First-principles data

According to vdW-DF-cx, Al2NiIr2MnTi2 [P-4m2, no. 115] has a near-Fermi-level density of states (DOS, window half-width ≈ 0.4 eV) of 0.478 states/eV per atom. According to HSEsol, Al4Co [I4/mmm, no. 139] has a near-Fermi-level density of states (DOS, window half-width ≈ 0.4 eV) of 0.294 states/eV per atom. At the DFT (r2SCAN) level, Rh6Ti2B [Fm-3m, no. 225] shows a near-Fermi-level density of states (DOS, window half-width ≈ 0.4 eV) of 0.528 states/eV per atom. At the r2SCAN+SOC level, ordered Ta0.875Nb0.125C [P2/m, no. 10] shows a near-Fermi-level density of states (DOS, window half-width ≈ 0.4 eV) of 0.296 states/eV per atom. At the r2SCAN-L level, MAX-phase GaV2C shows a near-Fermi-level density of states (DOS, window half-width ≈ 0.4 eV) of 0.596 states/eV per atom. According to hybrid DFT (HSE06), a neutral Zr vacancy (V(Zr)) (next to 6 Al, 7 Ni and 1 Pd) in Al2Ni3PdZr2 [P3m1, no. 156] (32-atom supercell) has a near-Fermi-level density of states (DOS, window half-width ≈ 0.4 eV) of 0.464 states/eV per atom. According to r2SCAN+SOC, a neutral Ti vacancy (V(Ti)) (next to 3 As, 3 Ga and 2 Ti) in Ga3Ti10As3 [P-62m, no. 189] (48-atom supercell) has a near-Fermi-level density of states (DOS, window half-width ≈ 0.4 eV) of 0.712 states/eV per atom. At the hybrid DFT (HSE06) level, Pt4S4Se3Te [P3m1, no. 156] shows a near-Fermi-level density of states (DOS, window half-width ≈ 0.4 eV) of 0.061 states/eV per atom. At the DFT (r2SCAN) level, a neutral N interstitial in NbRhCo4 [F-43m] (24-atom cell) shows a near-Fermi-level density of states (DOS, window half-width ≈ 0.4 eV) of 0.900 states/eV per atom, a spin polarisation in the vicinity of the Fermi level of -52.18 %, a total magnetization of the cell of 27.04 μB and a largest local magnetic moment (spin contribution) of 1.905 μB. At the HISS level, Zr4PN2 [Cmcm, no. 63] shows a near-Fermi-level density of states (DOS, window half-width ≈ 0.4 eV) of 0.360 states/eV per atom. At the OFR2 level, the neutral B interstitial (B(i)) in Ir4YCa [F-43m, no. 216] (24-atom supercell) shows a near-Fermi-level density of states (DOS, window half-width ≈ 0.4 eV) of 0.702 states/eV per atom. At the vdW-DF-C09 level, Y4Ba4Sb3As [Amm2, no. 38] shows a near-Fermi-level density of states (DOS, window half-width ≈ 0.4 eV) of 1.133 states/eV per atom. At the r2SCAN+D3(BJ)-ATM level, the neutral Ar interstitial (Ar(i)) in Nb5BaO8 [P4/m, no. 83] (28-atom supercell) shows a near-Fermi-level density of states (DOS, window half-width ≈ 0.4 eV) of 0.168 states/eV per atom. At the HISS level, Sn8Ru [P-62m, no. 189] shows a near-Fermi-level density of states (DOS, window half-width ≈ 0.4 eV) of 0.441 states/eV per atom. At the HSE03 level, Al substituting for Zn (Al(Zn)) in Ga3Zn2Ca [P6/mmm, no. 191] (1/12 substitution) shows a near-Fermi-level density of states (DOS, window half-width ≈ 0.4 eV) of 0.314 states/eV per atom. According to hybrid DFT (HSE06), a neutral Sr vacancy (V(Sr)) in In6IrSr [Pmma, no. 51] (32-atom supercell) has a near-Fermi-level density of states (DOS, window half-width ≈ 0.4 eV) of 0.263 states/eV per atom.